First-principles data

| formula | symmetry | experimental value | method | calculated electronic band gap [eV] |
|---|---|---|---|---|
| BiCuTe₂ (bismuth copper telluride) | P3m1 | - | HSE06 | 1.1 |
| Sc₄GeTe₄ | R3̄m | - | HSE06 | 0.0 |
| antifluorite Li2Se | Fm-3m | - | r²SCAN+rVV10 | 3.4 |
| intermetallic Ti₆TaRe₂ | C2/m | - | r2SCAN | 0.0 |
| CrNb₈Mo₃O₃₂ (chromium niobium molybdenum oxide) | P1 | - | HSE06 | 2.7 |
| Zr₄TaC₄ (zirconium tantalum carbide) | I4/m | - | r2SCAN | 0.0 |
| NbSbO4 | P-1 | NbSbO4 (Pna21): band gap = 3.12 eV (powder) | an optimally tuned hybrid with spin-orbit coupling | 3.8 |
| ε-indium sulfide | - | In2S3 (β, I41/amd): band gap = 2.1 eV (indirect) | HSE06 | 1.5 |
| BeZnGe₂As₄ | I4̄ | - | r2SCAN | 0.9 |
| intermetallic ZrTiIr | Imma | - | r2SCAN | 0.0 |
| Zr₄Co₄Si₇ (zirconium cobalt silicide) | I4/mmm | - | r2SCAN | 0.0 |
| Ag₃InCl₈ (silver indium chloride) | C2/m | - | r²SCAN+rVV10 | 0.0 |
| ThNI (thorium nitride iodide) | P4/nmm | - | HSE06 | 3.7 |
| V₅InC₂ (vanadium indium carbide) | Immm | - | HSE06 | 0.0 |
| Ag₂MgTe₂ (silver magnesium telluride) | P3̄m1 | - | r²SCAN+rVV10 | 1.0 |
| Zr₂TiO₆ (zirconium titanium oxide) | P4₂/mnm | - | G0W0 with spin-orbit coupling | 4.5 |